DFT results

| Compound | Case | Functional | Remark | Total electron-impact ionization cross section at the peak [Å²] | Electron energy at the peak of the ionisation cross section [eV] |
|---|---|---|---|---|---|
| gaseous SiHFI2 | name: fluorodiiodosilane | binary-encounter-Bethe (BEB) theory on Hartree-Fock orbitals with an ωB97M-V threshold | not checked against measurements | 13.5 | 61 |